[derived from r2SCAN and from the RPA on the volume (on r2SCAN's orbitals)] SnCs2I4Cl2 [C2/m]: shrinkage by the RPA = 6.1 %